Simulation summary

According to HISS+SOC, a monoclinic PbGe2F6(010) slab in C2/m (6.9 Å film) (remark: doubtful: it includes the strain energy of another functional's geometry) has a surface energy σ of -0.04 J m-2.

At the DFT-LDA level, a rhombohedral YZnAsO(11-20) slab in R-3m (9.8 Å film) (remark: doubtful: it includes the strain energy of another functional's geometry) shows a surface energy σ of 1.06 J m-2.

At the r2SCAN+rVV10 level, a (10-11) slab of rhombohedral calcium titanium oxide (CaTiO3) in R-3 (4.4 Å film) shows a surface energy σ of 1.18 J m-2.

At the DFT (PBEsol) level, a tetragonal intermetallic Ti2TaMn(110) slab in P4/mmm (4.2 Å film) shows a surface energy σ of 2.29 J m-2.

At the PET-OMAD-S (machine-learned potential) level, an orthorhombic intermetallic Ti3Ta(100) slab in Imm2 (4.2 Å film) shows a surface energy σ of 1.97 J m-2.

According to DFT-LDA, a (111) slab of cubic magnesium gallium nitride (Mg6Ga2N) in Fm-3m (19.8 Å film) (remark: doubtful: it includes the strain energy of another functional's geometry) has a surface energy σ of 0.80 J m-2.

At the hybrid DFT (HSE06) level, a (110) slab of tetragonal hafnium zirconium titanium nitride (HfZr2TiN4) in P4mm (4.5 Å film) (remark: doubtful: it includes the strain energy of another functional's geometry) shows a surface energy σ of 1.52 J m-2.

According to DFT (r2SCAN), a (110) slab of monoclinic vanadium niobium oxide (VNbO4) in C2/m (3.7 Å film) has a surface energy σ of 0.76 J m-2.

At the optPBE-vdW level, a rhombohedral intermetallic SrPd2Al(10-10) slab in R-3m (10.0 Å film) (remark: doubtful: it includes the strain energy of another functional's geometry) shows a surface energy σ of 1.17 J m-2.

According to DFT (PBEsol), a tetragonal LuFeNO(110) slab in P4/mmm (4.6 Å film) has a surface energy σ of 0.80 J m-2.

At the hybrid DFT (HSE06) level, an orthorhombic intermetallic LaPdIn2(001) slab in Cmcm (11.2 Å film) (remark: doubtful: it includes the strain energy of another functional's geometry) shows a surface energy σ of 1.10 J m-2.

At the r2SCAN+SOC level, a (010) slab of monoclinic barium palladium tin antimonide (BaPd2SnSb) in P2_1/m (7.0 Å film) (remark: doubtful: it includes the strain energy of another functional's geometry) shows a surface energy σ of 0.78 J m-2.